Simulation summary

r2SCAN run on Ti4AlSi7 (I-4m2) finished: principal EFG component Vzz at the Al site = -0.59 ×10²¹ V/m², (Vxx − Vyy)/Vzz at the Al site = 0.00, magnitude of e²qQ/h at the Al site = 2.09 MHz, highest ν_NQR(Al) = 0.626 MHz
r²SCAN+U run on U3MnK2O11 (R-3c, rhombohedral) finished: Curie transition temperature = 7.4 K, magnetic transition temperature (MFA) = 10 K, θCW = 10 K, magnon bandwidth W = 2.1 meV, spin-wave stiffness constant D = 7.1 meV Å², A_exch = 0.06 pJ/m
r2SCAN run on Au2CuMg3 (Cmmm, orthorhombic) finished: shortest Mg–Au distance = 2.76 angstrom, shortest Mg–Cu distance = 2.77 angstrom
r²SCAN+U shifted to the HSE06 gap run on MnAsO4·H2O (C2/c, monoclinic) finished: index of refraction at 589 nm for light polarized 50° from the c-axis = 1.74, real part of the refractive index for E ∥ b at 589 nm = 1.85, refractive index at 589 nm in a direction 28° from the a axis = 1.92